Simulation summary

- an adlayer of CH on Cu(111), 0.9 nm² cell: RPBE//rev-vdW-DF2 (remark: the surface itself rearranges; at best metastable in rev-vdW-DF2) average formation energy per adsorbate at a coverage of 8.9 nm⁻², relative to gas-phase CH4 and H2 2.92 eV
- an adlayer of atomic H on Sc/Si-terminated ScSi(010) (axes c < a < b), 1.16 nm² cell: r2SCAN+rVV10//rev-vdW-DF2 (remark: not checked against measurements) integral formation energy per adsorbate at 0.9 nm⁻², referred to gaseous H2 -0.43 eV, integral formation energy per adsorbate at 2.6 nm⁻², referred to gaseous H2 -0.43 eV, integral formation energy per adsorbate at 5.2 nm⁻², referred to gaseous H2 -0.27 eV, integral formation energy per adsorbate at 6.9 nm⁻², referred to gaseous H2 -0.22 eV, integral formation energy per adsorbate at 9.5 nm⁻², referred to gaseous H2 -0.17 eV, integral formation energy per adsorbate at 12.0 nm⁻², referred to gaseous H2 -0.16 eV
- Cl-covered Mo5Si3(110) surface with Si termination (atomic Cl adlayer), 1.01 nm² of surface per periodic cell: RPBE//rev-vdW-DF2 (remark: not checked against measurements) integral formation energy per adsorbate at 1.0 nm⁻², referred to gaseous Cl2 -2.05 eV, integral formation energy per adsorbate at 2.0 nm⁻², referred to gaseous Cl2 -2.03 eV, integral formation energy per adsorbate at 3.0 nm⁻², referred to gaseous Cl2 -2.00 eV, integral formation energy per adsorbate at 5.0 nm⁻², referred to gaseous Cl2 -1.86 eV, integral formation energy per adsorbate at 6.0 nm⁻², referred to gaseous Cl2 -1.81 eV, integral formation energy per adsorbate at 7.0 nm⁻², referred to gaseous Cl2 -1.71 eV
- layer of adsorbed CH3O on Si-terminated C49 TiSi2(021) (lattice parameters a < c < b), 1.36 nm² of surface per periodic cell: RPBE//rev-vdW-DF2 (remark: not checked against measurements; the surface itself rearranges; at best metastable in rev-vdW-DF2; may be far too high, as forms that rebuild the surface were set aside) Ē_f per adsorbate (θ = 11.1 nm⁻², zero of energy: CH4(g), H2O(g), H2(g)) 1.27 eV, Ē_f per adsorbate (θ = 13.3 nm⁻², zero of energy: CH4(g), H2O(g), H2(g)) 1.81 eV
- Cl adlayer on the Mo(111) surface, 1.2 nm² of surface per periodic cell: optB88-vdW//rev-vdW-DF2 (remark: the surface itself rearranges) integral formation energy per adsorbate at 11.6 nm⁻², referred to gaseous Cl2 -2.36 eV, integral formation energy per adsorbate at 12.5 nm⁻², referred to gaseous Cl2 -2.23 eV, integral formation energy per adsorbate at 13.3 nm⁻², referred to gaseous Cl2 -2.07 eV, integral formation energy per adsorbate at 15.0 nm⁻², referred to gaseous Cl2 -1.81 eV
- Br-covered NbSi2(10-12) surface with Si termination (atomic Br adlayer), 1.53 nm² of surface per periodic cell: rev-vdW-DF2 (remark: not checked against measurements) integral formation energy per adsorbate at 0.7 nm⁻², referred to gaseous Br2 -2.02 eV, integral formation energy per adsorbate at 2.6 nm⁻², referred to gaseous Br2 -2.03 eV, integral formation energy per adsorbate at 3.9 nm⁻², referred to gaseous Br2 -2.00 eV, integral formation energy per adsorbate at 5.2 nm⁻², referred to gaseous Br2 -1.95 eV
- surface-bound SiCl on the (0001) facet of ruthenium, 1.02 nm² of surface per periodic cell: r2SCAN+rVV10//rev-vdW-DF2 Ē_f per adsorbate (θ = 1.0 nm⁻², zero of energy: SiH4(g), HCl(g), H2(g)) -2.81 eV, Ē_f per adsorbate (θ = 3.9 nm⁻², zero of energy: SiH4(g), HCl(g), H2(g)) -2.92 eV, Ē_f per adsorbate (θ = 5.9 nm⁻², zero of energy: SiH4(g), HCl(g), H2(g)) -2.90 eV, Ē_f per adsorbate (θ = 7.9 nm⁻², zero of energy: SiH4(g), HCl(g), H2(g)) -2.87 eV, Ē_f per adsorbate (θ = 8.8 nm⁻², zero of energy: SiH4(g), HCl(g), H2(g)) -2.73 eV, Ē_f per adsorbate (θ = 9.8 nm⁻², zero of energy: SiH4(g), HCl(g), H2(g)) -2.63 eV
- an adlayer of atomic F on Si-terminated TaSi2(10-12), 1.53 nm² cell: rev-vdW-DF2 (remark: not checked against measurements; the surface itself rearranges; lies above a mixture of thinner and denser layers in rev-vdW-DF2) integral formation energy per adsorbate at 7.9 nm⁻², referred to gaseous F2 -3.90 eV
- adlayer of IrCp on Si-terminated IrSi(011) (axes b < a < c), 1.57 nm² of surface per periodic cell: r2SCAN+rVV10//rev-vdW-DF2 (remark: not checked against measurements) E_form per adsorbate (mean, 0.6 nm⁻², reference states Ir(s), CH4(g), H2(g)) 5.08 eV, E_form per adsorbate (mean, 1.3 nm⁻², reference states Ir(s), CH4(g), H2(g)) 5.08 eV, E_form per adsorbate (mean, 1.9 nm⁻², reference states Ir(s), CH4(g), H2(g)) 5.09 eV, E_form per adsorbate (mean, 2.5 nm⁻², reference states Ir(s), CH4(g), H2(g)) 5.07 eV, E_form per adsorbate (mean, 3.2 nm⁻², reference states Ir(s), CH4(g), H2(g)) 5.45 eV, E_form per adsorbate (mean, 3.8 nm⁻², reference states Ir(s), CH4(g), H2(g)) 5.84 eV
- an adlayer of acac on Ir(211), 1.82 nm² cell, acac: acetylacetonate: optB88-vdW//rev-vdW-DF2 (remark: not checked against measurements) Ē_f per adsorbate (θ = 0.5 nm⁻², zero of energy: CH4(g), H2O(g), H2(g)) 3.07 eV, Ē_f per adsorbate (θ = 1.1 nm⁻², zero of energy: CH4(g), H2O(g), H2(g)) 3.11 eV, Ē_f per adsorbate (θ = 1.6 nm⁻², zero of energy: CH4(g), H2O(g), H2(g)) 3.22 eV, Ē_f per adsorbate (θ = 2.2 nm⁻², zero of energy: CH4(g), H2O(g), H2(g)) 3.24 eV, Ē_f per adsorbate (θ = 2.7 nm⁻², zero of energy: CH4(g), H2O(g), H2(g)) 3.55 eV, Ē_f per adsorbate (θ = 4.4 nm⁻², zero of energy: CH4(g), H2O(g), H2(g)) 4.30 eV
- an adlayer of Al(CH3) on Al-terminated θ-CuAl2(001), 1.46 nm² cell: RPBE//rev-vdW-DF2 (remark: not checked against measurements; the surface itself rearranges; lies above a mixture of thinner and denser layers in rev-vdW-DF2) E_form per adsorbate (mean, 2.7 nm⁻², reference states Al(s), CH4(g), H2(g)) 0.33 eV, E_form per adsorbate (mean, 4.1 nm⁻², reference states Al(s), CH4(g), H2(g)) 0.39 eV
- O-covered NiSi2(111) surface with Si termination (atomic O adlayer), 1.15 nm² of surface per periodic cell: r2SCAN+rVV10//rev-vdW-DF2 (remark: not checked against measurements; the surface itself rearranges; at best metastable in rev-vdW-DF2; may be far too high, as forms that rebuild the surface were set aside) integral formation energy per adsorbate at 11.3 nm⁻², referred to gaseous O2 -3.13 eV, integral formation energy per adsorbate at 13.0 nm⁻², referred to gaseous O2 -2.66 eV
- an adlayer of atomic F on Al/Rh-terminated RhAl(110), 1.01 nm² cell: optB88-vdW//rev-vdW-DF2 (remark: not checked against measurements; the surface itself rearranges) integral formation energy per adsorbate at 9.9 nm⁻², referred to gaseous F2 -3.67 eV
- layer of adsorbed CN on silicon-terminated CoSi2 (111), 1.12 nm² of surface per periodic cell: rev-vdW-DF2 (remark: not checked against measurements; the surface itself rearranges; at best metastable in rev-vdW-DF2) Ē_f per adsorbate (θ = 11.7 nm⁻², zero of energy: CH4(g), NH3(g), H2(g)) 2.96 eV, Ē_f per adsorbate (θ = 13.5 nm⁻², zero of energy: CH4(g), NH3(g), H2(g)) 3.29 eV
- Me-amd-covered Al/Sc-terminated Al3Sc(111), 2.03 nm² cell, Me-amd: N,N'-dimethylacetamidinate: rev-vdW-DF2 (remark: not checked against measurements) Ē_f per adsorbate (θ = 3.4 nm⁻², zero of energy: CH4(g), NH3(g), H2(g)) 3.14 eV, Ē_f per adsorbate (θ = 3.9 nm⁻², zero of energy: CH4(g), NH3(g), H2(g)) 3.48 eV
- atomic oxygen adsorbed as a layer on Si-terminated tetragonal WSi2(112), 1.24 nm² of surface per periodic cell: RPBE//rev-vdW-DF2 (remark: not checked against measurements) integral formation energy per adsorbate at 0.8 nm⁻², referred to gaseous O2 -2.92 eV
- adsorbed atomic aluminum on Al/Co-terminated CoAl(110), 0.91 nm² of surface per periodic cell: rev-vdW-DF2 (remark: not checked against measurements) average formation energy per adsorbate at a coverage of 1.1 nm⁻², relative to bulk Al -0.56 eV, average formation energy per adsorbate at a coverage of 4.4 nm⁻², relative to bulk Al -0.57 eV, average formation energy per adsorbate at a coverage of 6.6 nm⁻², relative to bulk Al -0.58 eV, average formation energy per adsorbate at a coverage of 8.8 nm⁻², relative to bulk Al -0.57 eV, average formation energy per adsorbate at a coverage of 11.0 nm⁻², relative to bulk Al -0.55 eV, average formation energy per adsorbate at a coverage of 13.2 nm⁻², relative to bulk Al -0.53 eV
- an adlayer of OH on Al/Ni-terminated NiAl(110), 0.94 nm² cell: optB88-vdW//rev-vdW-DF2 (remark: not checked against measurements) average formation energy per adsorbate at a coverage of 1.1 nm⁻², relative to gas-phase H2O and H2 -0.81 eV
- an adlayer of atomic F on Mo/N-terminated β-Mo2N(001), 1.08 nm² cell: optB88-vdW//rev-vdW-DF2 (remark: not checked against measurements; the surface itself rearranges; may be far too high, as forms that rebuild the surface were set aside) integral formation energy per adsorbate at 22.2 nm⁻², referred to gaseous F2 -2.58 eV
- layer of adsorbed NH2 on aluminum-terminated Al3Ti (110), 1.4 nm² of surface per periodic cell: optB88-vdW//rev-vdW-DF2 (remark: not checked against measurements; the surface itself rearranges) average formation energy per adsorbate at a coverage of 8.6 nm⁻², relative to gas-phase NH3 and H2 -0.87 eV, average formation energy per adsorbate at a coverage of 10.0 nm⁻², relative to gas-phase NH3 and H2 -0.85 eV, average formation energy per adsorbate at a coverage of 11.4 nm⁻², relative to gas-phase NH3 and H2 -0.83 eV
- N adlayer on the Co(0001) surface, 0.85 nm² of surface per periodic cell: optB88-vdW//rev-vdW-DF2 (remark: not checked against measurements) integral formation energy per adsorbate at 14.1 nm⁻², referred to gaseous N2 0.25 eV, integral formation energy per adsorbate at 15.3 nm⁻², referred to gaseous N2 0.42 eV, integral formation energy per adsorbate at 16.5 nm⁻², referred to gaseous N2 0.56 eV
- layer of Cl adatoms on Si-terminated PtSi (011) (axes b < a < c), 1.58 nm² of surface per periodic cell: r2SCAN+rVV10//rev-vdW-DF2 (remark: not checked against measurements) integral formation energy per adsorbate at 7.6 nm⁻², referred to gaseous Cl2 -2.19 eV
- an adlayer of atomic Al on Rh(211), 1.07 nm² cell: r2SCAN+rVV10//rev-vdW-DF2 (remark: not checked against measurements; the slab's lower magnetic state isn't used) average formation energy per adsorbate at a coverage of 0.9 nm⁻², relative to bulk Al -2.21 eV, average formation energy per adsorbate at a coverage of 3.7 nm⁻², relative to bulk Al -2.21 eV, average formation energy per adsorbate at a coverage of 5.6 nm⁻², relative to bulk Al -2.17 eV, average formation energy per adsorbate at a coverage of 7.5 nm⁻², relative to bulk Al -1.99 eV, average formation energy per adsorbate at a coverage of 11.2 nm⁻², relative to bulk Al -1.77 eV, average formation energy per adsorbate at a coverage of 15.0 nm⁻², relative to bulk Al -1.37 eV
- overlayer of N(CH3)2 on Si-terminated TiSi(210) (b < c < a setting), 0.97 nm² of surface per periodic cell: rev-vdW-DF2 (remark: not checked against measurements; the surface itself rearranges; a forced packing, past saturation) Ē_f per adsorbate (θ = 7.2 nm⁻², zero of energy: CH4(g), NH3(g), H2(g)) 2.31 eV
- (111) face of nickel bearing a layer of surface-bound Me-amd, 1.32 nm² cell, Me-amd: N,N'-dimethylacetamidinate: RPBE//rev-vdW-DF2 (remark: not checked against measurements; a forced packing, past saturation) Ē_f per adsorbate (θ = 4.5 nm⁻², zero of energy: CH4(g), NH3(g), H2(g)) 7.41 eV
- O-covered Al3Ta(110) surface with Al termination (atomic O adlayer), 1.4 nm² of surface per periodic cell: r2SCAN+rVV10//rev-vdW-DF2 (remark: not checked against measurements; the surface itself rearranges; lies above a mixture of thinner and denser layers in rev-vdW-DF2; may be far too high, as forms that rebuild the surface were set aside) integral formation energy per adsorbate at 17.2 nm⁻², referred to gaseous O2 -4.28 eV
- an adlayer of MeCp on Pt(111), 1.29 nm² cell: rev-vdW-DF2 (remark: not checked against measurements; a forced packing, past saturation) average formation energy per adsorbate at a coverage of 3.9 nm⁻², relative to gas-phase CH4 and H2 5.70 eV
- adlayer of Cp on Si-terminated ZrSi2(021) (axes c < a < b), 0.92 nm² of surface per periodic cell: RPBE//rev-vdW-DF2 (remark: not checked against measurements) average formation energy per adsorbate at a coverage of 1.1 nm⁻², relative to gas-phase CH4 and H2 6.56 eV, average formation energy per adsorbate at a coverage of 2.2 nm⁻², relative to gas-phase CH4 and H2 6.76 eV, average formation energy per adsorbate at a coverage of 3.3 nm⁻², relative to gas-phase CH4 and H2 6.99 eV, average formation energy per adsorbate at a coverage of 4.4 nm⁻², relative to gas-phase CH4 and H2 7.30 eV
- atomic phosphorus adsorbed as a layer on Al/Ir-terminated IrAl(110), 1.02 nm² of surface per periodic cell: rev-vdW-DF2 (remark: not checked against measurements) average formation energy per adsorbate at a coverage of 1.0 nm⁻², relative to gas-phase PH3 and H2 -1.35 eV, average formation energy per adsorbate at a coverage of 3.9 nm⁻², relative to gas-phase PH3 and H2 -1.20 eV, average formation energy per adsorbate at a coverage of 5.9 nm⁻², relative to gas-phase PH3 and H2 -1.13 eV, average formation energy per adsorbate at a coverage of 7.8 nm⁻², relative to gas-phase PH3 and H2 -0.98 eV, average formation energy per adsorbate at a coverage of 9.8 nm⁻², relative to gas-phase PH3 and H2 -0.89 eV, average formation energy per adsorbate at a coverage of 11.7 nm⁻², relative to gas-phase PH3 and H2 -0.82 eV
- an adlayer of atomic N on N-terminated ε-TaN(10-11), 1.12 nm² cell: rev-vdW-DF2 (remark: not checked against measurements; the surface itself rearranges; at best metastable in rev-vdW-DF2; a forced packing, past saturation; may be far too high, as forms that rebuild the surface were set aside) integral formation energy per adsorbate at 12.5 nm⁻², referred to gaseous N2 0.96 eV
- CH2CHCH2 adsorbate layer on the mixed Ni–Si termination of NiSi(010) (axis convention b < a < c), 1.16 nm² of surface per periodic cell: optB88-vdW//rev-vdW-DF2 (remark: not checked against measurements; the surface itself rearranges) average formation energy per adsorbate at a coverage of 1.7 nm⁻², relative to gas-phase CH4 and H2 1.62 eV